Computed values

wurtzite AlN (P63mc), Sc on Al's site next to a vacancy of N, charge -1, spin 1, about Cs symmetry, nucleus: N with 4 Al at 1.90 to 1.93 Å, 2.95 Å from the atom with the most spin
functional: hybrid DFT (HSE06)
a$_{iso}$(¹⁴N): 12.3 MHz
nitrogen-14 anisotropic hyperfine parameter (A∥ − a)/2: 1.09 MHz
¹⁴N NQCC: 0.33 MHz
EFG asymmetry parameter η: 0.01
∫(ρ↑ − ρ↓) dV over the atom's Voronoi cell: 0.058 electrons
site-projected net spin of s character (PAW sphere): 0.008 electrons